Crystal	System	Theory	Remark	Core-level C 1s binding-energy shift (relative to C bonded to 3 H and C in gaseous BuSH) [eV]
amorphous SiO2 with a surface OH density of 4.1 nm⁻²	C atom (in a molecule with no bond to the surface; bonded to 3 H and C) of intact adsorbed BuSH, areal coverage of 0.69 per square nanometer	HSE06 ΔSCF on r²SCAN+rVV10 geometries	not checked against measurements; one small patch, and a learned potential made the glass; the surface is metastable, as it has a lower form	-1.12